formula & space group & theory & result \\
\hline
YInAl2 & P4/mmm & MS-B86bl & electronic DOS in a window of about ±0.4 eV centered on the Fermi energy 0.362 states/eV per atom \\
NaCa3Bi2H & Immm, #71 & PET-OMat-S (machine-learned potential) & lowest zone-center optical phonon frequency (negative if imaginary) -93.76 cm-1 \\